Relaxed structures from a DFT study of Co substituting for Ru at the coincidence interface of RuAl(110) with Si-terminated 3C-SiC(111)

They can include metastable forms and reference structures, such as a clean host or a free molecule. Learned potentials proposed many of the starting structures, and made any amorphous part.

A periodic cell (Al78C80CoRu77Si80, net moment 1.3 μB), relaxed in r2SCAN with the first 66 atoms held:
316
Lattice="-8.9482 8.4365 0 -5.9655 -12.6547 0 -0.5415 -0.1772 22.9711" pbc="T T T"
Si -8.289 -10.577 20.204
Si -5.266 -9.76 20.234
Si -10.53 -8.459 20.198
Si -4.512 -6.818 20.2
Si -12.781 -6.377 20.186
Si -9.772 -5.571 20.23
Si -6.78 -4.674 20.187
Si -14.988 -4.277 20.176
Si -3.815 -3.89 20.176
Si -11.979 -3.455 20.225
Si -9.026 -2.583 20.207
Si -6.049 -1.75 20.206
Si -3.044 -0.958 20.249
Si -11.249 -0.465 20.199
Si -8.294 0.38 20.213
Si -5.274 1.254 20.211
Si -10.504 2.497 20.154
Si -7.533 3.328 20.23
Si -9.776 5.386 20.202
Si -7.515 -7.658 20.253
C -7.003 -9.369 20.807
C -9.242 -7.257 20.842
C -3.278 -5.556 20.793
C -11.516 -5.171 20.834
C -8.513 -4.281 20.769
C -5.529 -3.414 20.829
C -2.553 -2.675 20.818
C -10.742 -2.168 20.755
C -12.961 -0.067 20.777
C -10.011 0.809 20.804
C -7.011 1.589 20.839
C -9.258 3.713 20.79
C -6.299 4.602 20.774
C -8.579 6.693 20.828
C -6.235 -6.356 20.936
C -13.73 -3.068 20.883
C -7.768 -1.312 20.882
C -4.812 -0.457 20.858
C -1.851 0.372 20.894
C -4.04 2.533 20.858
Ru -6.372 -0.106 22.499
Ru -6.388 -4.475 22.636
Ru -15.377 -4.432 22.608
Ru -3.488 -0.151 22.619
Ru -9.481 -8.559 22.699
Ru -6.478 -8.618 22.744
Ru -3.326 -4.41 22.695
Ru -9.369 -4.341 22.678
Ru -9.439 -0.077 22.74
Al -11.008 1.851 22.734
Al -10.937 -6.439 22.801
Ru -12.351 -4.352 22.76
Al -4.968 -2.362 22.795
Al -2.024 -2.256 22.817
Al -10.909 -2.214 22.808
Al -7.884 -2.237 22.832
Al -7.847 1.945 22.787
Ru -6.439 4.141 22.818
Al -7.944 6.161 22.79
Al -7.885 -10.7 22.891
Al -7.975 -6.51 22.857
Al -4.991 -6.472 22.894
Al -13.923 -2.303 22.874
Ru -12.575 -0.149 22.872
Al -4.851 2.02 22.853
Ru -9.382 3.953 22.886
Al -7.366 -4.179 1.832
Al -4.388 -4.199 1.838
Ru -5.878 -2.08 1.836
Ru -8.899 2.187 1.821
Ru -8.883 6.326 1.837
Ru -5.901 -10.541 1.912
Al -10.318 -8.405 1.907
Al -7.412 -8.404 1.865
Ru -11.857 -6.299 1.901
Ru -8.895 -6.265 1.892
Ru -5.915 -6.298 1.932
Al -13.357 -4.198 1.902
Al -10.401 -4.165 1.912
Ru -11.87 -2.053 1.892
Ru -8.867 -2.08 1.86
Ru -2.932 -2.058 1.864
Al -10.331 0.025 1.906
Al -7.372 0.033 1.861
Al -4.419 0.025 1.853
Al -1.393 0.005 1.889
Ru -11.865 2.111 1.907
Ru -5.876 2.135 1.854
Ru -2.892 2.102 1.906
Al -4.473 -8.414 1.988
Al -10.453 4.261 1.957
Al -7.349 4.255 1.99
Al -7.365 -10.531 4.035
Ru -8.86 -8.414 3.991
Ru -5.918 -8.414 4.026
Al -10.367 -6.294 4.013
Al -7.393 -6.29 4.018
Al -4.403 -6.303 4.043
Ru -14.841 -4.201 4
Ru -11.873 -4.188 4.002
Ru -8.869 -4.176 3.971
Ru -5.883 -4.179 3.965
Ru -2.943 -4.186 4.01
Al -13.352 -2.074 4.041
Al -10.374 -2.068 4
Al -7.378 -2.068 3.984
Al -4.394 -2.069 4.004
Al -1.425 -2.084 4.004
Ru -11.856 0.04 4.023
Ru -8.874 0.047 3.977
Ru -5.893 0.034 3.961
Ru -2.904 0.022 3.988
Al -10.367 2.147 4.018
Al -7.411 2.146 3.977
Al -4.398 2.134 4.004
Ru -5.877 4.245 3.999
Ru -8.899 4.251 4.004
Al -7.402 6.348 3.998
Al -10.362 -8.405 6.078
Al -7.373 -8.412 6.115
Al -4.408 -8.394 6.122
Ru -11.881 -6.285 6.106
Ru -8.86 -6.291 6.109
Al -13.366 -4.176 6.111
Al -10.361 -4.181 6.06
Al -7.38 -4.176 6.058
Al -4.405 -4.186 6.122
Ru -8.886 -2.064 6.099
Ru -5.883 -2.08 6.1
Al -7.39 0.037 6.072
Al -4.39 0.026 6.067
Al -1.414 0.023 6.117
Al -10.363 0.051 6.111
Ru -5.916 2.145 6.078
Ru -2.897 2.119 6.109
Ru -8.886 2.162 6.143
Al -10.381 4.253 6.123
Al -7.397 4.254 6.072
Ru -8.885 6.353 6.148
Ru -5.883 -10.515 6.17
Ru -5.897 -6.291 6.155
Ru -11.851 -2.057 6.155
Ru -2.898 -2.083 6.16
Ru -11.856 2.161 6.162
Ru -8.877 -4.175 8.143
Al -7.382 -2.061 8.147
Al -4.429 2.141 8.102
Al -7.392 -10.535 8.244
Ru -8.869 -8.416 8.167
Al -10.348 -6.294 8.154
Ru -14.846 -4.213 8.246
Ru -11.831 -4.173 8.173
Ru -5.932 -4.195 8.216
Ru -5.856 0.008 8.154
Ru -2.926 -0.023 8.246
Ru -8.862 0.065 8.206
Al -7.362 2.15 8.242
Ru -8.859 4.278 8.238
Ru -5.92 4.274 8.159
Ru -5.89 -8.368 8.261
Al -7.405 -6.307 8.278
Al -4.421 -6.271 8.303
Ru -2.906 -4.171 8.284
Al -13.311 -2.053 8.286
Al -4.414 -2.112 8.254
Al -1.412 -2.082 8.343
Al -10.357 -2.027 8.257
Ru -11.868 0.109 8.251
Al -10.351 2.168 8.324
Al -7.389 6.391 8.286
Al -10.396 -8.393 10.107
Al -7.435 -8.492 10.197
Al -7.492 -4.182 10.185
Al -4.535 -4.167 10.168
Al -13.24 -4.106 10.187
Al -10.289 -4.063 10.199
Al -10.381 0.095 10.235
Al -7.26 0.059 10.173
Al -10.249 4.226 10.228
Al -7.341 4.277 10.21
Al -4.412 -8.421 10.287
Co -5.994 -2.067 10.254
Ru -8.766 -2.034 10.329
Al -4.446 -0.131 10.266
Al -1.477 0.062 10.257
Ru -5.711 2.097 10.33
Ru -2.998 2.11 10.333
Ru -5.871 -10.529 10.366
Ru -11.808 -6.281 10.353
Ru -9.037 -6.282 10.371
Ru -11.789 -2.039 10.457
Ru -8.758 2.089 10.534
Ru -11.965 2.253 10.659
Ru -6.074 -6.271 10.82
Ru -2.925 -2.278 10.831
Ru -8.828 6.54 10.778
Si -6.085 -1.675 12.528
Si -10.4 2.4 12.53
Si -8.304 -10.545 12.598
Si -5.367 -9.774 12.586
Si -4.512 -6.834 12.61
Si -12.74 -6.394 12.556
Si -9.757 -5.523 12.578
Si -15.013 -4.204 12.623
Si -3.855 -3.795 12.644
Si -12 -3.304 12.615
Si -9.047 -2.555 12.636
Si -11.32 -0.594 12.634
Si -8.338 0.472 12.647
Si -5.362 1.317 12.62
Si -7.621 3.239 12.611
Si -10.577 -8.513 12.669
Si -7.6 -7.589 12.652
Si -6.799 -4.651 12.681
Si -3.13 -0.784 12.695
Si -9.812 5.427 12.668
C -3.283 -5.517 13.133
C -6.29 -6.366 13.207
C -11.516 -5.071 13.195
C -2.594 -2.529 13.207
C -8.529 6.711 13.173
C -7.077 -9.285 13.285
C -9.326 -7.222 13.289
C -8.532 -4.256 13.292
C -5.567 -3.379 13.264
C -13.757 -2.996 13.304
C -7.796 -1.26 13.257
C -4.856 -0.404 13.269
C -13.044 -0.082 13.273
C -1.83 0.414 13.284
C -10.081 0.734 13.304
C -4.07 2.496 13.345
C -9.324 3.754 13.3
C -6.354 4.565 13.25
C -10.736 -2.18 13.408
C -7.067 1.641 13.381
Si -3.302 -5.545 15.103
Si -11.523 -5.099 15.123
Si -6.323 4.584 15.149
Si -8.543 6.7 15.133
Si -7.065 -9.305 15.171
Si -9.299 -7.218 15.18
Si -6.291 -6.378 15.156
Si -8.54 -4.256 15.172
Si -5.567 -3.398 15.152
Si -13.765 -2.993 15.174
Si -2.602 -2.555 15.158
Si -10.765 -2.163 15.232
Si -7.799 -1.285 15.159
Si -4.837 -0.429 15.163
Si -13.027 -0.064 15.159
Si -1.834 0.401 15.174
Si -10.047 0.771 15.174
Si -7.057 1.65 15.216
Si -4.067 2.498 15.208
Si -9.306 3.747 15.168
C -5.041 -5.11 15.728
C -11.047 4.18 15.748
C -6.552 -11.002 15.796
C -8.782 -8.895 15.83
C -5.802 -8.061 15.794
C -11.04 -6.792 15.769
C -8.027 -5.959 15.778
C -13.268 -4.699 15.761
C -10.273 -3.867 15.82
C -7.289 -2.989 15.788
C -4.32 -2.134 15.775
C -12.516 -1.744 15.813
C -1.333 -1.314 15.758
C -9.519 -0.895 15.827
C -6.551 -0.041 15.828
C -3.564 0.797 15.816
C -11.783 1.213 15.766
C -8.807 2.057 15.8
C -5.806 2.915 15.82
C -8.055 5.012 15.772
Si -5.045 -5.118 17.648
Si -6.548 -11.002 17.684
Si -8.78 -8.89 17.712
Si -5.793 -8.068 17.698
Si -11.032 -6.796 17.672
Si -8.027 -5.962 17.687
Si -13.261 -4.694 17.665
Si -10.272 -3.859 17.706
Si -7.287 -2.994 17.679
Si -4.314 -2.152 17.679
Si -12.506 -1.74 17.695
Si -1.332 -1.324 17.678
Si -9.52 -0.889 17.695
Si -6.546 -0.037 17.706
Si -3.562 0.799 17.702
Si -11.77 1.208 17.664
Si -8.786 2.054 17.682
Si -5.799 2.92 17.694
Si -11.036 4.167 17.658
Si -8.046 5.002 17.675
C -8.279 -10.597 18.322
C -5.287 -9.77 18.321
C -10.517 -8.474 18.302
C -7.512 -7.636 18.34
C -4.551 -6.798 18.299
C -12.776 -6.381 18.291
C -9.769 -5.555 18.32
C -6.772 -4.698 18.285
C -15.006 -4.268 18.29
C -3.817 -3.849 18.274
C -12.017 -3.445 18.313
C -9.009 -2.585 18.313
C -6.038 -1.734 18.319
C -3.065 -0.902 18.333
C -11.255 -0.474 18.29
C -8.277 0.368 18.323
C -5.287 1.229 18.325
C -10.526 2.473 18.27
C -7.535 3.308 18.312
C -9.781 5.42 18.288

A periodic cell (Al78C80CoRu77Si80, net moment 1.7 μB), relaxed in r2SCAN with the first 66 atoms held:
316
Lattice="-8.9482 8.4365 0 -5.9655 -12.6547 0 -0.5415 -0.1772 22.9711" pbc="T T T"
Si -8.289 -10.577 20.204
Si -5.266 -9.76 20.234
Si -10.53 -8.459 20.198
Si -4.512 -6.818 20.2
Si -12.781 -6.377 20.186
Si -9.772 -5.571 20.23
Si -6.78 -4.674 20.187
Si -14.988 -4.277 20.176
Si -3.815 -3.89 20.176
Si -11.979 -3.455 20.225
Si -9.026 -2.583 20.207
Si -6.049 -1.75 20.206
Si -3.044 -0.958 20.249
Si -11.249 -0.465 20.199
Si -8.294 0.38 20.213
Si -5.274 1.254 20.211
Si -10.504 2.497 20.154
Si -7.533 3.328 20.23
Si -9.776 5.386 20.202
Si -7.515 -7.658 20.253
C -7.003 -9.369 20.807
C -9.242 -7.257 20.842
C -3.278 -5.556 20.793
C -11.516 -5.171 20.834
C -8.513 -4.281 20.769
C -5.529 -3.414 20.829
C -2.553 -2.675 20.818
C -10.742 -2.168 20.755
C -12.961 -0.067 20.777
C -10.011 0.809 20.804
C -7.011 1.589 20.839
C -9.258 3.713 20.79
C -6.299 4.602 20.774
C -8.579 6.693 20.828
C -6.235 -6.356 20.936
C -13.73 -3.068 20.883
C -7.768 -1.312 20.882
C -4.812 -0.457 20.858
C -1.851 0.372 20.894
C -4.04 2.533 20.858
Ru -6.372 -0.106 22.499
Ru -6.388 -4.475 22.636
Ru -15.377 -4.432 22.608
Ru -3.488 -0.151 22.619
Ru -9.481 -8.559 22.699
Ru -6.478 -8.618 22.744
Ru -3.326 -4.41 22.695
Ru -9.369 -4.341 22.678
Ru -9.439 -0.077 22.74
Al -11.008 1.851 22.734
Al -10.937 -6.439 22.801
Ru -12.351 -4.352 22.76
Al -4.968 -2.362 22.795
Al -2.024 -2.256 22.817
Al -10.909 -2.214 22.808
Al -7.884 -2.237 22.832
Al -7.847 1.945 22.787
Ru -6.439 4.141 22.818
Al -7.944 6.161 22.79
Al -7.885 -10.7 22.891
Al -7.975 -6.51 22.857
Al -4.991 -6.472 22.894
Al -13.923 -2.303 22.874
Ru -12.575 -0.149 22.872
Al -4.851 2.02 22.853
Ru -9.382 3.953 22.886
Al -7.366 -4.182 1.831
Al -4.385 -4.202 1.838
Ru -5.877 -2.084 1.836
Ru -8.896 2.182 1.823
Ru -8.882 6.322 1.836
Ru -5.902 -10.545 1.91
Al -10.318 -8.409 1.906
Al -7.411 -8.408 1.864
Ru -11.856 -6.302 1.898
Ru -8.895 -6.267 1.889
Ru -5.913 -6.302 1.93
Al -13.356 -4.201 1.9
Al -10.4 -4.168 1.911
Ru -11.868 -2.058 1.889
Ru -8.867 -2.085 1.861
Ru -2.93 -2.063 1.863
Al -10.327 0.021 1.908
Al -7.372 0.029 1.861
Al -4.417 0.021 1.851
Al -1.394 0.002 1.889
Ru -11.862 2.107 1.905
Ru -5.876 2.129 1.856
Ru -2.892 2.098 1.905
Al -4.473 -8.419 1.987
Al -7.347 4.249 1.99
Al -10.45 4.256 1.956
Al -7.368 -10.54 4.033
Ru -8.859 -8.42 3.988
Ru -5.917 -8.422 4.024
Al -10.366 -6.301 4.009
Al -7.392 -6.298 4.012
Al -4.401 -6.31 4.039
Ru -14.839 -4.209 3.996
Ru -11.873 -4.196 3.998
Ru -8.87 -4.181 3.968
Ru -5.884 -4.189 3.961
Ru -2.936 -4.197 4.008
Al -13.349 -2.082 4.03
Al -10.377 -2.075 3.999
Al -7.377 -2.077 3.984
Al -4.392 -2.082 4.001
Al -1.419 -2.094 4.001
Ru -11.855 0.033 4.021
Ru -8.87 0.037 3.981
Ru -5.89 0.021 3.96
Ru -2.903 0.01 3.987
Al -10.361 2.137 4.017
Al -7.402 2.136 3.985
Al -4.399 2.125 4.005
Ru -8.892 4.238 4.005
Ru -5.874 4.237 4
Al -7.4 6.339 3.996
Al -10.356 -8.417 6.077
Al -7.376 -8.428 6.109
Al -4.403 -8.404 6.121
Ru -11.875 -6.299 6.102
Ru -8.858 -6.298 6.102
Ru -5.898 -6.309 6.144
Al -13.364 -4.194 6.109
Al -10.366 -4.19 6.056
Al -7.38 -4.185 6.053
Al -4.398 -4.2 6.113
Ru -8.89 -2.075 6.095
Ru -5.879 -2.096 6.097
Ru -2.892 -2.099 6.148
Al -10.367 0.036 6.11
Al -7.38 0.024 6.079
Al -4.389 0.009 6.069
Al -1.41 0.008 6.114
Ru -5.905 2.127 6.094
Ru -2.9 2.103 6.11
Al -10.37 4.241 6.12
Al -7.388 4.238 6.077
Ru -8.876 6.338 6.143
Ru -5.876 -10.528 6.154
Ru -11.861 -2.072 6.154
Ru -11.85 2.148 6.156
Ru -8.879 2.146 6.151
Ru -8.884 -4.196 8.135
Al -7.395 -2.081 8.13
Al -4.408 2.126 8.128
Al -7.376 -10.541 8.201
Ru -8.86 -8.442 8.175
Al -10.343 -6.313 8.154
Ru -14.844 -4.229 8.241
Ru -11.834 -4.191 8.174
Ru -5.924 -4.24 8.19
Al -4.381 -2.133 8.236
Al -10.378 -2.042 8.245
Ru -5.846 0.002 8.157
Ru -8.864 0.057 8.204
Ru -8.849 4.26 8.24
Ru -5.902 4.255 8.168
Ru -5.891 -8.385 8.252
Al -7.41 -6.324 8.274
Al -4.412 -6.296 8.295
Ru -2.89 -4.193 8.275
Al -13.336 -2.071 8.296
Al -1.408 -2.099 8.326
Ru -2.917 -0.009 8.263
Ru -11.869 0.089 8.253
Al -10.345 2.149 8.327
Al -7.339 2.132 8.256
Al -7.382 6.371 8.285
Al -10.366 -8.428 10.113
Al -7.429 -8.474 10.188
Al -7.509 -4.208 10.177
Al -4.5 -4.207 10.155
Al -13.256 -4.121 10.188
Al -10.302 -4.075 10.197
Al -7.262 0.046 10.189
Al -1.461 -0.009 10.246
Al -10.381 0.076 10.235
Al -10.244 4.21 10.229
Al -7.33 4.262 10.212
Al -4.436 -8.444 10.283
Ru -5.979 -2.123 10.259
Ru -8.823 -2.046 10.301
Al -4.445 -0.145 10.279
Ru -5.641 2.085 10.349
Co -2.943 2.079 10.28
Ru -5.964 -10.563 10.393
Ru -11.792 -6.298 10.354
Ru -9.031 -6.308 10.379
Ru -11.828 -2.054 10.453
Ru -8.734 2.08 10.537
Ru -11.944 2.216 10.646
Ru -6.052 -6.279 10.8
Ru -2.892 -2.283 10.842
Ru -8.805 6.505 10.77
Si -10.407 2.406 12.534
Si -8.31 -10.529 12.564
Si -5.379 -9.77 12.588
Si -7.612 -7.567 12.646
Si -4.518 -6.826 12.606
Si -12.745 -6.384 12.556
Si -9.759 -5.515 12.58
Si -15.017 -4.181 12.61
Si -3.86 -3.782 12.648
Si -12.009 -3.296 12.617
Si -9.05 -2.54 12.626
Si -6.08 -1.658 12.578
Si -11.327 -0.583 12.634
Si -5.358 1.322 12.633
Si -7.628 3.244 12.618
Si -10.591 -8.502 12.669
Si -6.793 -4.626 12.672
Si -3.13 -0.788 12.713
Si -8.337 0.483 12.653
Si -9.812 5.431 12.668
C -3.288 -5.509 13.133
C -6.296 -6.35 13.199
C -11.521 -5.061 13.194
C -2.591 -2.526 13.215
C -8.536 6.727 13.167
C -7.088 -9.267 13.276
C -9.336 -7.211 13.298
C -8.531 -4.242 13.283
C -5.561 -3.369 13.29
C -13.761 -2.986 13.312
C -7.802 -1.25 13.269
C -4.85 -0.393 13.295
C -13.051 -0.074 13.27
C -1.839 0.427 13.269
C -10.083 0.742 13.306
C -4.062 2.509 13.336
C -9.329 3.758 13.304
C -6.365 4.575 13.253
C -10.741 -2.171 13.403
C -7.065 1.65 13.388
Si -3.305 -5.54 15.105
Si -11.526 -5.092 15.123
Si -8.546 6.708 15.13
Si -7.072 -9.294 15.165
Si -9.303 -7.209 15.184
Si -6.295 -6.37 15.152
Si -8.54 -4.247 15.167
Si -5.565 -3.393 15.168
Si -13.768 -2.986 15.177
Si -2.601 -2.551 15.164
Si -10.768 -2.156 15.229
Si -7.803 -1.278 15.166
Si -4.834 -0.421 15.179
Si -13.031 -0.058 15.158
Si -1.839 0.412 15.166
Si -10.049 0.776 15.176
Si -7.057 1.656 15.221
Si -4.065 2.508 15.202
Si -9.309 3.752 15.171
Si -6.327 4.592 15.151
C -5.042 -5.108 15.735
C -6.557 -10.993 15.792
C -8.786 -8.886 15.831
C -5.806 -8.054 15.79
C -11.044 -6.785 15.772
C -8.029 -5.95 15.777
C -13.271 -4.693 15.762
C -10.274 -3.86 15.817
C -7.29 -2.983 15.793
C -4.318 -2.128 15.785
C -12.518 -1.737 15.813
C -1.335 -1.304 15.754
C -9.523 -0.89 15.83
C -6.552 -0.035 15.835
C -3.564 0.808 15.82
C -11.785 1.218 15.766
C -8.809 2.062 15.802
C -5.805 2.922 15.818
C -11.049 4.184 15.752
C -8.059 5.019 15.772
Si -6.55 -10.997 17.682
Si -8.781 -8.886 17.712
Si -5.795 -8.065 17.696
Si -11.034 -6.792 17.673
Si -8.028 -5.958 17.686
Si -5.046 -5.117 17.651
Si -13.263 -4.69 17.665
Si -10.273 -3.855 17.704
Si -7.289 -2.991 17.681
Si -4.313 -2.149 17.685
Si -12.508 -1.736 17.695
Si -1.333 -1.318 17.677
Si -9.523 -0.886 17.697
Si -6.547 -0.033 17.71
Si -3.562 0.805 17.704
Si -11.772 1.211 17.664
Si -8.787 2.058 17.683
Si -5.799 2.924 17.693
Si -11.037 4.17 17.66
Si -8.048 5.007 17.675
C -8.279 -10.593 18.323
C -5.289 -9.767 18.32
C -10.518 -8.47 18.303
C -7.513 -7.632 18.34
C -4.552 -6.797 18.3
C -12.778 -6.378 18.292
C -9.77 -5.551 18.319
C -6.772 -4.695 18.287
C -15.008 -4.264 18.289
C -3.817 -3.847 18.277
C -12.018 -3.442 18.312
C -9.01 -2.582 18.314
C -6.039 -1.731 18.321
C -3.065 -0.897 18.335
C -11.257 -0.471 18.292
C -8.279 0.371 18.324
C -5.288 1.233 18.326
C -10.527 2.476 18.271
C -7.535 3.312 18.311
C -9.783 5.424 18.287
